Formula  System  Functional  Remark  Result
AlN(101̄0) passivated with one NH₂ group per top-layer Al and one H atom per top-layer N  reaction N-H* + AlH3(NEtMe2) → N-AlH2(NEtMe2)* + H2 (first ligand exchange), slab area 0.93 nm² per cell  rev-vdW-DF2//r²SCAN+rVV10  r2SCAN+rVV10 missed its lab check on barriers; a higher saddle may lie on the way  forward barrier from the adsorbed state 0.85 eV; relative energy of the TS (separated reactants = 0) -0.05 eV; back-reaction barrier from the surface-bound products 0.90 eV
NH₂/NH-terminated β-Si₃N₄(101̄0) (4.5 NH₂/nm², 4.5 NH/nm²)  etch step (*N)2Si(OH)2 + H2O(g) → (*N)Si(OH)3 + *NH (H2O breaking the Si-N back bond; once the site has reacted with 1 H2O), supercell cross-section 1.32 nm²  RPBE//r²SCAN+rVV10  r2SCAN+rVV10 missed its lab check on barriers; a lower path may exist  forward barrier from the adsorbed state 2.30 eV; relative TS energy (separated reactants = 0) 2.05 eV; backward barrier 1.81 eV